- Al₂CS (R3m, No. 160), uniaxial strain ε = +0.5% along [1-100]: DFT-PBE calculated smallest valence-to-conduction band gap at the same k-point 1.789 eV
- BaCaW₂O₈ (I-4, No. 82), P = 5 GPa: SCAN calculated VBM–CBM gap 4.7 eV
- D022 TaAl₃: DFT-PBEsol lattice parameter a 3.834 angstrom, lattice parameter c 8.512 angstrom, ρ 6.950 g/cm³, avg. NN distance r_NN 2.711 angstrom; vs observed: a = 3.84 Å (tI8), density 7.02 g/cm³ (given as specific gravity)
- Mg3SnSe2Te2 (Pmmm): DFT-PBE DOS within ~0.2 eV of E_F 0.066 states/eV per atom
- HfSiC₂ (Pm, No. 6): PET-OMat-S (machine-learned potential) lowest ω_opt(Γ) (< 0 if imaginary) 74.96 cm-1
- TiMo₂ReS₈ (P3m1, No. 156), biaxial ε_∥ = +3%, (0001) plane: DFT-r2SCAN largest atomic spin magnetic moment 0.489 μ_B
- KSn₂Cl₅ (I4/mcm, No. 140), P = 1 GPa: DFT-HSE06 calculated smallest valence-to-conduction band gap at the same k-point 3.932 eV
- Si2GeN4 (P1), +1% uniaxial strain along [010], other dimensions held: DFT-PBEsol avg. NN distance r_NN 1.752 angstrom, minimum first-shell distance around N 1.710 angstrom, longest N bond length in the first coordination shell 1.867 angstrom
- orthorhombic perovskite NaTaO₃ (Pnma, No. 62), uniaxial strain ε = -1% along [001]: DFT-PBE (remark: without LO-TO splitting) highest phonon wavenumber at q = 0 (without LO–TO splitting) 917 cm-1
- ZrSnS₂Se₂ (P2/m, No. 10), biaxial ε_∥ = -1.5%, (100) plane: PBE+D3(BJ) cell volume per atom 23 Å³ per atom
- InGaSe₂ (R3m, No. 160), uniaxial strain ε = +2.4% along [11-20]: DFT (LDA) cell volume per atom 26 Å³ per atom
- MgZrO₃ (Cmcm, No. 63): DFT-PBEsol ρ 4.580 g/cm³, avg. NN distance r_NN 2.062 angstrom, lattice parameter a 7.841 angstrom, cell parameter along the b axis 7.764 angstrom, lattice parameter c 7.791 angstrom, average first-shell bond length around the Mg site 2.477 angstrom
- Heusler MoCo₂Si (Fm-3m, No. 225): DFT-PBEsol DOS within ~0.2 eV of E_F 1.676 states/eV per atom, ⟨v_F⟩ 1.692 10⁵ m/s, DOS spin polarization near E_F -28.62 %
- HfCl₃ (P-31m, No. 162): rev-vdW-DF2 lattice parameter a 5.995 angstrom, lattice parameter c 5.985 angstrom, ρ 5.079 g/cm³, avg. NN distance r_NN 2.509 angstrom, smallest separation between any hafnium atom and another atom 2.509 angstrom
- InGaPAs (P3m1), at 1 GPa: PET-OMAD-S (machine-learned potential) lowest ω_opt(Γ) (< 0 if imaginary) 48.47 cm-1
- TiNbWN₃ (Pm, No. 6): DFT-r2SCAN average nearest-neighbor distance at the 6-coordinate Nb site 2.200 angstrom
- rocksalt PbS: DFT-HSE06 calculated VBM–CBM gap 0.6 eV; vs observed: band gap 0.4 eV (galena)
- InScGaAlSe₆ (R3, No. 146): SevenNet-0 (machine-learned potential) elastic stiffness constant C44 16.57 GPa, Poisson's ratio (Voigt–Reuss–Hill average) 0.382, longitudinal acoustic velocity (polycrystalline average) 4.163 km s⁻¹, transverse elastic wave velocity in the polycrystal 1.817 km s⁻¹, θ_D^el 213.0 K
- InGa₂AlSb₄ (R3m, No. 160): SevenNet-0 (machine-learned potential) lowest ω_opt(Γ) (< 0 if imaginary) 31.04 cm-1
- Sn₃PtS₇Se (R3m, No. 160): DFT-PBEsol enthalpy of formation -0.4 eV/atom
- Sr₂ZrSnO₆ (P4mm, No. 99): r2SCAN+rVV10 m_e* 0.34 m₀
- MnFe₃Ge₈ (C222, No. 21), uniaxial strain ε = +2% along [010]: PET-OMat-S (machine-learned potential) total energy per atom referenced to zero strain 3.506 meV per atom, uniaxial normal stress (compression negative) 3.759 GPa
- PtRu₃ (R-3m, No. 166), keeping the PtNi₃ lattice: DFT-PBEsol avg. NN distance r_NN 2.506 angstrom, average nearest-neighbor distance at the 12-coordinate Ru site 2.556 angstrom
- MgCd2 (Fd-3m), on the lattice of MgZn2: DFT-r2SCAN bulk modulus B_0 230 GPa
- Pb₃S₂Se (I4/mmm, No. 139): SevenNet-0 (machine-learned potential) enthalpy of formation -0.5 eV/atom
- InAlPSb (Pmm2), +3% shear strain between [010] and [100]: LAK total energy per atom referenced to zero strain 1.736 meV per atom, τ_shear 0.668 GPa
- SiO2 (P6222): DFT-PBEsol (remark: doubtful) hole effective mass (harmonic mean over directions) 2.957 m₀
- Bi₂RuFeO₆ (C2/m, No. 12), P = 3 GPa: DFT-r2SCAN DOS within ~0.2 eV of E_F 0.306 states/eV per atom, DOS spin polarization near E_F -85.66 %, largest atomic spin magnetic moment 3.994 μ_B
- Ni₂Ge (Pnma, No. 62): DFT-PBE DOS within ~0.4 eV of E_F 0.465 states/eV per atom
- TiSiO₄ (Cmmm, No. 65), biaxial ε_∥ = +1.5%, (001) plane: DFT (LDA) lowest ω_opt(Γ) (< 0 if imaginary) 79.39 cm-1
- TiWO₅ (Amm2, No. 38), +2.25% [100]/[010] shear strain: DFT-PBE DOS within ~0.2 eV of E_F 0.088 states/eV per atom
- Ga₃PAs₂ (Cm, No. 8), +2.4% [001] uniaxial strain, lateral dimensions fixed: PBE+D3(BJ) calculated VBM–CBM gap 0.5 eV